Q: What does r2SCAN give for an Ir atom dissolved interstitially in amorphous TaC (starting positions at the largest voids, after relaxation, mean over sites) (remark: this method missed its lab check; a learned potential made the glass; the glass settled further at some sites; other atoms move most in some hops; single hops understate the barrier to diffusion)?
A: The migration barrier of the lowest-energy single hop, relative to its starting site is 2.01 eV and the solution energy at the saddle point of the lowest-barrier hop, relative to bulk Ir is 1.27 eV.

Task: estimate the PBEsol on r2SCAN geometries result for an Sn atom dissolved interstitially in amorphous W4N (starting positions at the largest voids, after relaxation, mean over sites) (remark: the same calculation in r2SCAN missed its lab check; a learned potential made the glass; other atoms move most in some hops; single hops understate the barrier to diffusion).
Answer: migration barrier of the lowest-energy single hop, relative to its starting site 2.26 eV and solution energy at the saddle point of the lowest-barrier hop, relative to bulk Sn 4.18 eV